formula & space group & case & functional & result \\
\hline
LiCsTe & Pnma & - & PBEsol & ΔH$_{f}$ -1.04 eV per atom \\
AlNi$_{2}$ & Cmc2$_{1}$ & at 10 GPa & r²SCAN-L & calculated E$_{gap}$ 0.00 eV \\